Computed values

GeSi3 in Pmc2_1, No. 26, In(Ge), substituted fraction x = 1/8 by LDA (remark: doubtful: it includes the strain energy of another functional's geometry) → ΔE_sub 1.20 eV
LiGaMo2O8 in P-1, No. 2 by LDA → theoretical max. energy gap near EF 3.289 eV, theoretical HOMO-LUMO energy gap ΔEHL 3.289 eV
hexagonal-diamond Ge(0001) surface, hydrogen-terminated film, 6.7 Å thick by HSE06 → E_vac − E_CBM 3.84 eV
CdZn2O3(0 1 0) surface in Imm2, No. 44, 20.4 Å thick by PBE0@PBE → theoretical smallest direct gap 2.287 eV